Calculated properties

r2SCAN+rVV10 run on AlN(10-10)/Lu2WO6(101) junction, lattice match 3 finished: separation work = 2.48 J/m^2, d_min (film–substrate) = 1.79 Å, interfacial dipole energy = -0.183 eV